First-principles data

RPBE run on Si diffusion along the Σ3 (110) twist grain boundary in bcc W (remark: the same calculation in r2SCAN missed its lab check) finished: E(substitutional Si) − E(most stable Si state there) = 0.00 eV, energy of the Si_W–V_W pair relative to the most stable Si state there = 2.38 eV
PBEsol run on diffusive transport of silicon along the Σ3[11̄0](112) symmetric tilt GB in iridium (fcc) (remark: the same calculation in r2SCAN missed its lab check) finished: E(substitutional Si) − E(most stable Si state there) = 0.00 eV, energy of the Si_Ir–V_Ir pair relative to the most stable Si state there = 1.60 eV, relative energy of the Si interstitial or interstitialcy, referenced to the most stable Si state there = 0.86 eV